DFT results

At the scalar-relativistic r2SCAN level, an isolated neutral Si–Au atom pair (best candidate found for the electronic ground state) shows an energy of the second-lowest electron configuration found relative to the lowest at r = 1.2 Å of 0.15 eV, an energy of the second-lowest electron configuration found relative to the lowest at r = 1.3 Å of 0.59 eV and an energy of the second-lowest electron configuration found relative to the lowest at r = 1.4 Å of 0.89 eV.

According to LAK on r2SCAN geometries, a Ga atom (neighbours O at 1.82, 1.83 and 1.91 Å; nearest metal Ga at 3.07 Å; 1.82 Å from the defect) with the most spin in its sphere at an O vacancy (charge +1; the missing O was bonded to 1 Ga and 2 Zn; nearest metals Ga at 1.8 Å, Zn at 2.0 Å, Zn at 2.3 Å, Ga at 3.2 Å and Ga at 3.5 Å) in amorphous indium gallium zinc oxide with an atomic ratio of In:Ga:Zn = 1:4:1 (remark: not checked against measurements; a learned potential made the glass; the isotropic part lacks core polarization; this form is never the stable one in HSE06) has a ⁶⁹Ga isotropic HFC constant of 1949 MHz, a principal ⁶⁹Ga hyperfine coupling constant of smallest magnitude of 1882 MHz, a ⁶⁹Ga hyperfine tensor eigenvalue of second-largest magnitude of 1883 MHz and a largest-magnitude principal component of the gallium-69 hyperfine interaction of 2083 MHz.

According to HSE06 (partly with r2SCAN force constants) + T-matrix and Boltzmann transport, Al on the Zn site in ZnInGaO$_{4}$ (R3m, No. 160) (ordered model, q = +1, n$_{def}$ = 1×10²⁰ cm⁻³, without phonon-carrier scattering) (remark: the same calculation in r2SCAN missed its lab check on dopants that give free carriers; the real, disordered material conducts heat much less well) has a mean inverse phonon lifetime at 0.5 THz from the defect mass difference alone of 0.0016 ns⁻¹, a mean inverse phonon lifetime at 1 THz from the defect mass difference alone of 0.026 ns⁻¹, a mean inverse phonon lifetime at 1.5 THz from the defect mass difference alone of 0.13 ns⁻¹, a mean inverse phonon lifetime at 2 THz from the defect mass difference alone of 0.47 ns⁻¹, a mean inverse phonon lifetime at 3 THz from the defect mass difference alone of 5.3 ns⁻¹ and a mean inverse phonon lifetime at 4 THz from the defect mass difference alone of 17 ns⁻¹.

According to ωB97M-V//ωB97X-D3(BJ), gaseous NbF5(AsH3) (name: (arsine)pentafluoroniobium) has an energy change on geometry relaxation after vertical ionization of the neutral (cation breaks into loosely associated fragments) of -1.98 eV and a negative-ion energy change on relaxing from the neutral's geometry of -0.82 eV.

At the RPBE//rev-vdW-DF2 level, the dissociation of MoOI* into MoO* and I* on Si-terminated hexagonal MoSi$_{2}$(10$\bar{1}$1) shows an activation energy from the adsorbed reactant of 0.80 eV.

At the DFT-PBEsol level, the band of the antisymmetric Hf-O stretch of O bonded to three Hf (mixed with the bend of OH bonded to two Hf; skeletal bend at Hf bonded to seven O; one mode per cell) at the reacting site after the step O-HfCl3* + H2O → O-HfCl2(OH)* + HCl (earlier: HfCl4 binds at O-H and loses Cl as HCl) on hydroxylated ($\bar{1}$11)-oriented monoclinic HfO$_{2}$ surface with 2.3 × 10¹⁴ terminal and 2.3 × 10¹⁴ bridging OH per cm² (cell area 1.3 nm²) (remark: not checked against measurements; the product may have lower forms) shows an out-of-plane IR intensity per cell of 62 km/mol.

At the DFT-HSE06 level, interstitial H in tetragonal BaTiO$_{3}$ (atoms exchanged with reservoirs of the pure elements) (remark: the perfect host is probably unstable at 0 K; a lower state may be missing; not checked against measurements) shows a midgap formation energy of -0.54 eV, a stable charge state q at midgap E$_{F}$ of 1 e and a formation energy E$_{f}$ of the defect with charge +1 for a Fermi level at the top of the valence band of -2.22 eV.

At the r2SCAN with semicore states level, a Ga atom (bonded to 5 O at 1.88 to 1.98 Å) in In-Ga-O in the amorphous phase (In:Ga at. ratio 1:2) (pristine structure from quench run 2) (remark: such values missed their lab check; a learned potential made the glass) shows a ⁷¹Ga NMR quadrupolar coupling parameter C_Q of -20.3 MHz.

According to rev-vdW-DF2, the surface reaction between RuCl₂(CO)₃* and AlH₃* giving RuCl(CO)₃* and AlH₃Cl* on ruthenium (0001) (remark: this method puts whole depositions too far uphill) has a reaction energy relative to isolated adsorbed species, without coadsorbate interactions of -1.21 eV.

According to transition-state theory on r2SCAN+rVV10, the etch step (*Ge)2(*GeH)GeH + HF(g) + H2O(g) → (*Ge)(*GeH)GeHF + *GeH + H2O(g) (HF breaking the Ge-Ge back bond, with H2O as the proton's relay) on (2×1)-reconstructed Ge(100) surface with each dimer atom capped by a single H (1.28 nm² surface cell) (remark: this method missed its lab check on barriers) has a log10 of the forward rate constant (s⁻¹) at 25 °C, starting from the adsorbed reactant of -16.8, a log10 of the forward rate constant (s⁻¹) at 250 °C, starting from the adsorbed reactant of -4.5 and a log10 of the forward rate constant (s⁻¹) at 600 °C, starting from the adsorbed reactant of 2.0.

According to r2SCAN+rVV10//rev-vdW-DF2, solid Ga(C17H30N3)(Me)2 (C17H30N3 has SMILES C1CCC(N=C([N-]C2CCCCC2)N2CCCC2)CC1) (molecular crystal, space group Pbcn, 4 formula units per primitive cell, hypothetical packing copied from the Al analogue) (remark: the same calculation in rev-vdW-DF2 missed its lab check on differences between like compounds) has a sublimation energy at 0 K without ZPE of 145.4 kJ/mol and a Δ$_{sub}$H at 298 K (approximated by static Δ$_{sub}$E − 2RT) of 140.4 kJ/mol.

At the RPBE at r2SCAN's lattice level, Mg on the Si site neighboring interstitial O in 4H-SiC (P6$_{3}$mc, No. 186) (4H host, C1-symmetric defect of net charge -2) shows an O–C bond length at the defect of 1.417 angstrom.

At the PBE0-D3(BJ)/SMD//B3LYP-D4 with 12 explicit outer waters level, the conversion of aqueous [Ba(H$_{2}$O)$_{9}$]²⁺ to [Ba(C$_{2}$H$_{3}$O$_{2}$)(H$_{2}$O)$_{7}$]⁺ with uptake of one C$_{2}$H$_{3}$O$_{2}$⁻ and loss of 2 H$_{2}$O (ligand, in any protonation state: acetate) (remark: the same calculation in ωB97M-V/SMD missed its lab check; the method's mean absolute error on like measurements is 2.2 log units) shows a log10 K$_{assoc}$ at T = 25 °C of 1.7.

According to LAK on r2SCAN geometries, an O atom (bonded to 1 In, 1 Ga and 1 Zn; 3.61 Å from the defect) at an O vacancy holding two H (charge +2; as one H on metal and a hydroxyl; the missing O was bonded to 1 In and 3 Zn; nearest metals Zn at 1.7 Å, Zn at 2.2 Å, Zn at 2.2 Å, In at 2.5 Å and Zn at 3.0 Å) in amorphous indium gallium zinc oxide with an atomic ratio of In:Ga:Zn = 2:1:3 (remark: such values missed their lab check; a learned potential made the glass) has a nuclear quadrupole coupling constant C_Q of ¹⁷O of 4.00 MHz.

According to transition-state theory on optB88-vdW//r2SCAN+rVV10, (cyclopentadienyl)tris(dimethylamido)hafnium adsorbed on a full inhibitor layer of butyl(dimethylamino)dimethylsilane (bound by SiMe2(nBu)(NMe2) → SiC8H20N* + ½ H2; 2.0 per nm²), less one molecule per cell, on clean (110) surface of tungsten (A = 1.48 nm², P = 10 Pa) (remark: not checked against measurements; it binds more strongly between the inhibitors; rates may be too high at low temperature; with estimated vibrations) has a log10 of the fractional coverage of physisorbed or chemisorbed intact molecules in equilibrium with the gas at 250 °C, not counting reactions of -4.8.

According to r2SCAN+rVV10, single Sr atom on suspended graphene with a one-ring pore (six C atoms removed) and N substituted at its 6 rim sites (at its adsorption site) (remark: the spin state depends on the k-mesh) has a Hirshfeld atomic spin moment, Sr of 0.00 Bohr magnetons and a total magnetic moment of 0.01 Bohr magnetons.